First-principles data

| Formula | Space group | Functional | Volume [Å³/atom] |
|---|---|---|---|
| AlBiO4 | Cmmm, orthorhombic | r2SCAN | 11.2 |